Calculated properties

hexagonal hafnium diboride (space group P6/mmm), AlB<sub>2</sub>-type phase, stretched in the [0001] direction under uniaxial stress conditions; PBEsol (remark: the same calculation in r2SCAN missed its lab check); ideal tensile strength (first peak of the true stress): 60.4 GPa
rhombohedral germanium telluride (space group R3m), polar rhombohedral structure, [2-1-10] uniaxial tension, remaining stresses fully relaxed; r2SCAN (remark: this method missed its lab check; in r2SCAN an instability sets in before the peak); ideal tensile strength (first peak of the true stress): 8.04 GPa; ratio of the ideal strength to the Young's modulus: 0.124
Mo (space group Im-3m), ordered alloy with Pb on 1 of 16 Mo sites, neutral Mo15Pb cell of symmetry Pm-3m, in tension along [100], other stresses relaxed; PBEsol (remark: not checked against measurements; earlier instabilities weren't tested); ideal tensile strength (first peak of the true stress): 20.8 GPa; engineering tensile strain at the peak stress: 12.5 %; change in the ideal tensile strength from the pure host's: -30.9 %
W (space group Im-3m), ordered alloy with Se on 1 of 16 W sites, neutral W15Se cell of symmetry Pm-3m, in tension along [100], other stresses relaxed; PBEsol (remark: not checked against measurements; earlier instabilities weren't tested); ideal tensile strength (first peak of the true stress): 25.1 GPa; engineering tensile strain at the peak stress: 13.4 %; change in the ideal tensile strength from the pure host's: -15.8 %